First-principles data

NbNi (space group Pm-3m, no. 221) was studied in hybrid DFT (HSE06) (remark: without LO-TO splitting), where its highest zone-center phonon frequency equals 102 cm⁻¹.